## amorphous In-Ga-Zn oxide (In:Ga:Zn = 1:1:4), O atom (neighbours Ga at 1.84 Å (which has 4 O), Zn at 1.91 Å (4 O), Zn at 1.98 Å (4 O); 2.44 Å from the defect) at interstitial H (charge 0; as H on metal; nearest metals Zn at 1.7 Å, Zn at 1.8 Å, Ga at 3.1 Å, Ga at 3.2 Å and Zn at 3.7 Å)
r2SCAN results
remark: a learned potential made the glass; the structure isn't a minimum in HSE06; this form is never the stable one in HSE06
s contribution to the local spin moment in the PAW sphere: 0.004 electrons
p spin population ρp inside the atom's PAW sphere: 0.097 electrons

## C14 TiZn2
r2SCAN+rVV10//rev-vdW-DF2 results
remark: not checked against measurements
temperature-dependent free energy of formation evaluated at 200 °C in the harmonic approximation: -0.278 eV atom⁻¹
temperature-dependent free energy of formation evaluated at 300 °C in the harmonic approximation: -0.272 eV atom⁻¹
temperature-dependent free energy of formation evaluated at 400 °C in the harmonic approximation: -0.266 eV atom⁻¹